How well do first-principles methods describe Ba2SmCu3O6 (P4/mmm)?

Lattice constant c
- calculated, PBEsol: 11.86 Å
- experiment: 11.829 Å (tetragonal, after reduction and catalytic use, oxygen content estimated from cell, X-ray diffraction)
- experiment: 11.822 Å (tetragonal, oxygen-deficient)

Lattice constant a
- calculated, PBEsol: 3.838 Å
- experiment: 3.884 Å (tetragonal, after reduction and catalytic use, oxygen content estimated from cell, X-ray diffraction)
- experiment: 3.884 Å (tetragonal, oxygen-deficient)